Calculations on orthorhombic platinum silicide (PtSi) (space group #62) (structure type MnP, lattice parameters b < a < c, [010] tensile test under uniaxial stress conditions) with r²SCAN (remark: in r2SCAN the structure is unstable, or nearly so, even before it's strained) yield a distance between the Pt-Si neighbours that the load stretches most (at 0% tensile strain) of 2.665 Å, a distance between the Pt-Si neighbours that the load stretches most (at 1% tensile strain) of 2.672 Å, a distance between the Pt-Si neighbours that the load stretches most (at 2.5% tensile strain) of 2.686 Å, a distance between the Pt-Si neighbours that the load stretches most (at 5% tensile strain) of 2.713 Å, a distance between the Pt-Si neighbours that the load stretches most (at 7.5% tensile strain) of 2.748 Å and a distance between the Pt-Si neighbours that the load stretches most (at 10% tensile strain) of 2.790 Å.